Calculated properties

compound	method	result
gas-phase reaction SiCl4 + NH3 → SiCl3(NH2) + HCl	r²SCAN-D4//PBE0-D3(BJ)	ΔH(298 K) of reaction 16.8 kJ/mol
gas-phase reaction CH3CH2CH2CH2CH3 → CH3CH2CH2 + C2H5	r²SCAN+rVV10//PBE0-D3(BJ)	enthalpy change for the reaction at 298 K 329.7 kJ/mol